Calculated properties

Within PET-MAD-S 1.6 (machine-learned potential), LiInTe2 (lithium indium telluride) (P3m1, #156) (biaxial ε∥ = +2.25%, (0001) plane) (remark: without LO-TO splitting) is found to have a highest zone-center phonon frequency of 350 cm-1.

Mg2SSe (Cm) was studied in DFT-PBE, where its volume equals 24.9 Å³/atom.

A 2D sheet of BiNbSe4 (uniaxially strained in-plane by -0.75%, normal to a shortest lattice vector) was studied in DFT (LDA), where its transverse strain in the plane equals 0.202 %.

CdSnN2 (cadmium tin nitride) (R3m, #160) was studied in DFT (LDA), where its density of states within about 0.2 eV of the Fermi level equals 0.142 states/eV per atom.